First-principles data

| crystal | symmetry | method | remark | energy of mixing from AlBN2 and AlBP2 in the P3m1 structure [meV/atom] |
|---|---|---|---|---|
| Al₂B₂PN₃ | No. 156 | r²SCAN | doubtful: it includes the strain energy of another functional's geometry | -14.54 |